amorphous InGaZnO4 (cooled at 270 K/ps), O atom (of those within 4 Å) whose 1s level changes most at an O vacancy holding one H (charge -1; with two electrons trapped on metals)
functional: LAK on r2SCAN geometries
remark: such values missed their lab check; a learned potential made the glass; most sites may ionize in a larger cell; some sites aren't minima in HSE06; most sites include a lasting rearrangement of the glass; most sites are probably less stable than at charge +1
average absolute ¹⁷O quadrupole coupling constant C_Q for 22 sites: 3.79 MHz
minimum magnitude of the ¹⁷O quadrupolar coupling constant C_Q over 22 sites: 2.09 MHz
¹⁷O C_Q magnitude (max of 22 sites): 5.64 MHz
1σ variation over 22 sites in the unsigned ¹⁷O NMR quadrupolar coupling C_Q: 1.05 MHz
average magnitude of C_Q = e²qQ/h for ¹⁷O over the 3 sites with a bonding environment of 1 In and 2 Ga: 3.98 MHz
size of the quadrupole coupling C_Q of ¹⁷O (mean over the 3 sites where it's bonded to 1 In, 1 Ga and 1 Zn): 4.03 MHz